Calculated properties

When Hf3Si4C7 (R3m) is calculated with SOGGA (remark: doubtful), the average electron effective mass is 0.58 m_e. When AsFCl2 (Cm, #8) (at 2 GPa) is calculated with optB88-vdW, the average electron effective mass is 0.76 m_e. When scheelite-type zirconium germanate (-1% biaxial strain in the (001) plane) is calculated with HSE06, the average electron effective mass is 0.99 m_e. We ran r2SCAN on BaYSe2F (P4/mmm) and found that its average electron effective mass is 0.35 m_e. We ran PBEsol+D3(BJ) on HgGaBr4 (P-1, #2) and found that its average electron effective mass is 0.94 m_e. When lead scandium niobate (Pb2ScNbO6) (C2/m, #12) is calculated with mBJ, the average electron effective mass is 0.96 m_e. When MgCdHg4S6 (Cm, #8) (+0.8% uniaxial strain along [100]) is calculated with r2SCAN, the average electron effective mass is 0.10 m_e. We ran TASK on TaF3Br (C2/m) (remark: doubtful) and found that its average electron effective mass is 8.12 m_e. We ran rev-vdW-DF2 on GeAt2 (P6_3mc, #186) and found that its average electron effective mass is 0.17 m_e. When barium orthosilicate (Ba2SiO4) (P2_1/m, #11) is calculated with r2SCAN, the average electron effective mass is 0.47 m_e. We ran SCAN+rVV10 on SrZnSSe (R3m, #160) and found that its average electron effective mass is 0.18 m_e. When Rb2GeBr3Cl2I (P1) is calculated with PBEsol, the average electron effective mass is 0.84 m_e.